DFT results

the aqueous cleavage of the Si-Si bond of Si(AsH2)(SiH3)(OH)-SiH3 (a cluster model of silicon with arsenic) by F⁻, 3 further explicit waters, etchant at 1 mol/L, associative path by PBE0-D3(BJ)/SMD//B3LYP-D4 (remark: this method missed its lab check; the change with temperature is unreliable) => log10 of the per-bond transition state theory rate in s⁻¹ at 80 °C in 1 M etchant 0.0
the reaction Rh(EtCp)(cod)* → Rh(cod)* + (EtCp)* on Rh(111), cod: 1,5-cyclooctadiene by harmonic transition-state theory on rev-vdW-DF2 (remark: this method missed its lab check on barriers; the path may rise further; only an estimate, as no saddle converged) => log10(kf/s⁻¹) at 200 °C 5.8, log10(kf/s⁻¹) at 300 °C 6.9, log10(kf/s⁻¹) at 400 °C 7.8, lg(k_rev/s⁻¹) at 300 °C, site-normalised, unit coverages -11.6, reactive sticking coefficient at 300 °C (log10) 0.0
isolated neutral Sn–Te atom pair, lowest state found, E(AB) − E(A) − E(B) by scalar-relativistic LDA (remark: not checked against measurements) => E_int at R = 2.4 Å -5.054 eV
adsorbed layer of OH on Al-terminated Al3Ti(110), 1.4 nm² surface supercell by rev-vdW-DF2 (remark: not checked against measurements; the surface itself rearranges; lies above a mixture of thinner and denser layers in rev-vdW-DF2) => adsorbate formation energy averaged over the layer, 6.4 nm⁻², with chemical potentials set by H2O(g) and H2(g) -1.36 eV, adsorbate formation energy averaged over the layer, 8.6 nm⁻², with chemical potentials set by H2O(g) and H2(g) -1.38 eV
surface step AlH3F* + TaF4* → TaHF4* + AlH2F* on the aluminum-terminated (110) face of Al3Ta by r2SCAN+rVV10//rev-vdW-DF2 (remark: this method puts whole depositions too far uphill) => reaction energy with each species adsorbed separately -0.28 eV
BN (boron nitride) (space group F-43m), Be solute atom at an B lattice site, coherent TB on (111),, rotational twin, charge state -1 by PBEsol on r2SCAN geometries (remark: not checked against measurements) => dopant segregation energy at the site closest to the fault plane, taken from the side of the polar fault with the lower dopant energy, negative values meaning segregation is favored -0.045 eV
amorphous InGaZnO4 (cooled at 3 K/ps), O atom (neighbours Ga at 2.02 Å (which has 5 O), In at 2.12 Å (5 O), In at 2.18 Å (6 O), Zn at 2.20 Å (5 O)), defect-free, quenched sample 3, 1 eV broadening, energy scale calibrated to ZnO's measured peak by r2SCAN with half a core hole (remark: not checked against measurements; a learned potential made the glass) => O K-edge absorption intensity at the top of peak 1 of 4 (as a cross section) 1.01 Mb, O K-edge XANES peak height (absolute cross section, 2nd of 4 peaks) 0.89 Mb, oxygen K-edge X-ray absorption cross section at peak 3 of 4 0.87 Mb, O K-edge XAS intensity at the top of peak 4 of 4 (as a cross section) 1.13 Mb
Ag adatom on a free-standing 1H-MoSe2 monolayer with two neighbouring V_Se2 column vacancies, top and bottom Se missing in each by rev-vdW-DF2 on r2SCAN+rVV10 geometries (remark: not checked against measurements; leaving the opening costs more) => penetration barrier through the sheet from the landing site 1.26 eV, out-of-plane migration barrier through the layer, starting at the deepest site 1.49 eV
dissociative ionization of gaseous SnF2Br into SnFBr + F⁺ + 2 e⁻ by electron impact by r2SCAN-D4//ωB97X-D3(BJ) (remark: not checked against measurements) => thermodynamic threshold energy at 0 K 20.53 eV
GaN (space group P63mc), I2 stacking fault on (0001), with 10×10²⁰ free holes per cm³ by LDA on r2SCAN geometries (remark: not checked against measurements) => fault energy per unit area 40.3 mJ/m²
reaction TaCp(CO)4* → Ta(cyclo[CCHCHCHCH])(CO)4* + H* on Si-terminated TaSi2(10-12) by harmonic transition-state theory on r2SCAN+rVV10//rev-vdW-DF2 (remark: the same calculation in rev-vdW-DF2 missed its lab check on barriers; the surface itself rearranges) => log10(kf/s⁻¹) at 200 °C 3.6, log10(kf/s⁻¹) at 300 °C 5.3, log10(kf/s⁻¹) at 400 °C 6.5, lg(k_rev/s⁻¹) at 300 °C, site-normalised, unit coverages 0.2, reactive sticking coefficient at 300 °C (log10) -2.6
the reaction Co(acac)2* → Co(CH3C(O)CHC(CH2)O)(acac)* + H* on Al/Co-terminated CoAl(110), acac: acetylacetonate by rev-vdW-DF2 (remark: this method missed its lab check) => forward activation barrier from the adsorbed reactant 0.16 eV, energy of the activated complex relative to the reactant in the gas phase -2.58 eV
Si–Si bond oxidation in Si(SiH3)2(OH)-SiH3 (Si cluster model) by aqueous ClO⁻, 3 extra explicit H2O, [etchant] = 1 M, multistep oxidation pathway by r2SCAN-D4/SMD//B3LYP-D4 (remark: this method missed its lab check) => Gibbs free energy of association of the separated reactants into the reactant complex at 25 °C 11.8 kJ/mol, G(TS1) − G(separated reactants) for Si–O formation at 25 °C 35.6 kJ/mol, Gibbs free energy of the intermediate (bond intact) relative to the separated reactants at 25 °C 21.4 kJ/mol, Gibbs energy of the second transition state relative to the separated reactants (Si-O forms, Si-Si breaks and O-Cl breaks, 25 °C) 14.8 kJ/mol, Gibbs free energy change from the separated reactants to the product complex at 25 °C -467.7 kJ/mol
F-terminated amorphous Al2O3 (7.2 F nm⁻²), reaction F* + HfCl4 → Cl* + HfFCl3, 1.11 nm² surface unit cell by HSE06-D3(BJ)//r2SCAN+rVV10 (remark: r2SCAN+rVV10 missed its lab check on barriers; a higher saddle may lie on the way; a lower path may exist; includes a rearrangement of the surface; one patch of a glass that a learned potential made; other bonds change too; the saddle may be that of another motion; the slab has a lower form) => activation barrier from the adsorbed state 0.86 eV
Na atom dissolved interstitially in amorphous La2O3, charge state +1, EF at midgap, averaged over the lowest-energy site of each cell by DD-PBE0 on r2SCAN geometries (remark: not checked against measurements; a learned potential made the glass; the glass settled further in some cells) => E_sol (ref. free Na atom) -2.48 eV
elemental silicon-I, carbon–oxygen complex (C(i)–O(i)), Cs geometry, charge q = 0 by RPBE at r2SCAN's lattice => average distance between the defect C and its 3 neighbouring Si atoms in a supercell of 64 lattice sites sampled at a single k-point 1.783 Å, average distance between the defect O and its 2 neighbouring Si atoms in a supercell of 64 lattice sites sampled at a single k-point 1.776 Å
ZB AlN containing 41.7% gadolinium (cation basis), zero pressure, one Al28Gd20N48 SQS by DFT (LDA) (remark: not checked against measurements) => a 4.695 Å
gaseous CH3CH2OCH2 by ωB97M-V//ωB97X-D3(BJ) (remark: not checked against measurements) => adiabatic IP 6.74 eV
amorphous In-Ga-O with In:Ga = 2:1, O atom (bonded to 3 In and 1 Ga; 3.02 Å from the defect) at interstitial H (charge -1; as H on metal; nearest metals In at 1.9 Å, In at 2.0 Å, In at 2.4 Å, Ga at 2.7 Å and Ga at 3.2 Å) by LAK on r2SCAN geometries (remark: such values missed their lab check; a learned potential made the glass; usually not the lowest form at this charge) => ¹⁷O QCC (C_Q) 2.44 MHz
RuAl(110) with 4.0 F per nm² on its terrace, etch step *AlF + *F → AlF2(g) (the Al is an adatom, and takes F from the terrace), 1.00 nm² cell by r2SCAN+rVV10 (remark: not checked against measurements; its electronic state is in doubt; r2SCAN+rVV10's magnetism here may be an artefact; the open-shell product is less sure) => product desorption energy 3.44 eV
monoclinic HfO2 (space group P21/c), As on Hf's site, net spin 0 μB at charge -3 and 1 μB at charge -4 by HISS (remark: one charge is never the lowest (negative U); the same atoms are lower as another defect; a lower electronic state was found; it has rearranged away from the named sites; such values missed their lab check) => E_rel (q = -3, from the q = -4 geometry) 3.13 eV
A-lanthanum(III) oxide, zinc dopant on a lanthanum site (Zn(La)), μ_tot(q = +2) = 3 μB, μ_tot(q = +1) = 2 μB by HISS (remark: the same atoms are lower as another defect; the spin is unsure) => generalized coordinate change ΔQ, charge states +2/+1 3.59 amu^½ Å, max. atomic displacement, +2/+1 0.18 Å
gas-phase dissociative electron attachment e⁻ + La(SMe)3 → La(SMe)2⁻ (rearranged) + SMe by B2GP-PLYP-D3(BJ)//ωB97X-D3(BJ) (remark: not checked against measurements) => thermodynamic threshold energy at 0 K 2.91 eV
B-doped wurtzite GaN with B on 8.33% of cation sites, (0001) thin film, in-plane biaxial strain 0%, one Ga44B4N48 quasirandom supercell, homogeneous ferroelectric switching along the path through the planar h-BN-like configuration by DFT-r2SCAN (remark: not checked against measurements) => polarization switching barrier 470.6 meV per formula unit, energy of the polarization-reversed state with respect to the starting state, for a fixed dopant arrangement -0.1 meV per formula unit
TiI3 adsorbate on the Si/Ti-terminated Ti5Si3(0001) facet by RPBE//rev-vdW-DF2 (remark: the same calculation in rev-vdW-DF2 missed its lab check; its magnetic state may differ from rev-vdW-DF2's) => chemisorption or physisorption energy (negative if bound) -3.40 eV, formation energy relative to Ti(s), HI(g) and H2(g) -6.00 eV
alpha-quartz silicon dioxide (space group P3_221), interstitial boron (B(i)), charge +2, spin 1/2, about C1 symmetry, nucleus: O with 1 B at 1.52 Å and 2 Si at 1.70 to 1.75 Å, 1.52 Å from the atom with the most spin by r2SCAN on HSE06 geometries (remark: this charge is never the stable one) => electric quadrupole interaction constant eQV_zz/h of O-17 6.28 MHz, Voronoi atomic spin population ρ 0.053 electrons
polar orthorhombic (Pca21) Hf0.5Zr0.5O2 with Sc on 12.5% of the cation sites and Ta on 12.5% of the cation sites, stress-free, one quasi-random Hf12Zr12Sc4Ta4O64 cell, uniform polarization reversal with oxygen crossing the cation planes, through Pbcm by r2SCAN+rVV10 => mean anion shift relative to the cation sublattice 0.691 Å, mean effective charge of an anion over its switching displacement -2.03 e
gas-phase dissociative ionization e⁻ + Rh(MeCp)(C2H4)2 → Rh(MeCp)(C2H4)⁺ + C2H4 + 2 e⁻ by r2SCAN-D4//ωB97X-D3(BJ) (remark: not checked against measurements) => thermodynamic threshold energy at 0 K 8.22 eV
wurtzite aluminium nitride, boron–beryllium complex (B(Al)–Be(Al)), charge -1, C1 symmetry, atom: the defect's B, with 4 N as neighbours by DFT-r2SCAN => on-site force constant along the stiffest axis (all other atoms fixed) 17.7 eV/Å², intermediate principal value of the onsite force-constant tensor Φii (all other atoms clamped) 15.1 eV/Å², on-site force constant along the softest direction (all other atoms fixed) 12.6 eV/Å²
the aqueous cleavage of the Ge-O bond of Ge(OH)3-OSiH3 (a cluster model of SiGe's oxide) by acid hydrolysis with H3O⁺, 3 further explicit waters, etchant at 1 mol/L, associative path by LC-ωPBE-D3(BJ)/SMD//B3LYP-D4 (remark: this method missed its lab check; probably too high, as the hydronium must stay beside the bond) => Gibbs free energy barrier at 25 °C (largest rise from the reactants or any preceding minimum) 65.0 kJ/mol, log10 of the per-bond transition state theory rate in s⁻¹ at 25 °C in 1 M etchant 1.4
aqueous [Ru(CH2N4)(OH)(H2O)4]²⁺, octahedral, doublet, ligand bound by 1 ring N, protonated at ring N; ligand, in any protonation state: tetrazolate by B3LYP-D4/C-PCM with 12 explicit outer waters => average Ru–N bond distance to the ligand ring 2.027 Å, mean bond length ⟨Ru–OH⟩ 1.960 Å, average Ru–OH₂ bond length 2.077 Å, number of solute–outer water hydrogen bonds with the solute as donor 8, number of solute–outer water hydrogen bonds with the solute as acceptor 3
PtAl2 (platinum dialuminide) (space group Fm-3m), carbon hopping between interstitial positions by r2SCAN + harmonic transition-state theory (remark: not checked against measurements; a lower, broken-up form of the interstitial isn't counted) => log₁₀[D(100 °C)/(m² s⁻¹)] -20.4, log₁₀[D(400 °C)/(m² s⁻¹)] -14.1, log₁₀[D(800 °C)/(m² s⁻¹)] -11.2, Arrhenius activation energy Ea of diffusion at 400 °C 1.04 eV, log10 of the diffusion pre-exponential factor D0 (m²/s) at 400 °C -6.3